First-principles data

ordered K0.5Na0.5TaO3 (Amm2, #38), +1.5% biaxial strain in the (001) plane; PBEsol (remark: without LO-TO splitting); highest phonon wavenumber at q = 0 (without LO–TO splitting): 813 cm^-1
C12H12N2Te2 (P-1, #2), at 2 GPa; r2SCAN+D3(BJ) (remark: without LO-TO splitting); highest phonon wavenumber at q = 0 (without LO–TO splitting): 3227 cm^-1
Al2CaBaO5 (Cm, #8); rigid-ion Morse (force field) (remark: without LO-TO splitting); highest phonon wavenumber at q = 0 (without LO–TO splitting): 937 cm^-1
LiScRhSb (F-43m); PBEsol (remark: without LO-TO splitting); highest phonon wavenumber at q = 0 (without LO–TO splitting): 379 cm^-1